Calculated properties

formula & case & theory & remark & energy change on moving the solute from its most stable site in bulk Mo to this site (negative if bound) [eV] \\
\hline
interstitial carbon impurity at an asymmetric coincidence boundary (Σ33, 33.6°) with (-2 -13 5)/(-3 -3 2) planes in bcc molybdenum & site ranked 2 of 76 by stability with a machine-learned interatomic potential (1 = most stable), 0.72 solute atoms/nm² & RPBE & not checked against measurements & -1.96 \\